r²SCAN+rVV10 gives interstitial Cu (Cu_i) in CdTe a Bader charge of the Cu atom (defect charge +1) of 0.23 e.

r²SCAN+rVV10 gives a top Cu atom (originally bonded to 3 Br) carrying 1 NH3 on (110)-oriented CuBr surface (lateral cell area of 1.78 nm²) (remark: the whole slab distorted, so it may not be the real surface) a Bader charge of the Cu atom of 0.57 e, a total Bader charge of the ligands of 0.11 e, an outward displacement of the Cu atom of 0.75 Å, a length of the Cu atom's shortest bond to the surface of 2.45 Å and a number of the Cu atom's remaining bonds to the surface of 3.